At the r2SCAN, from the optical spectrum level, Li2Cu5Zn5 (space group P3m1) shows a free-carrier plasma energy of 7.88 eV.